DFT results

| formula | space group | theory | mean atomic volume [Å^3/atom] |
|---|---|---|---|
| K3AmF8 | I4/mmm | DFT (r2SCAN) | 17 |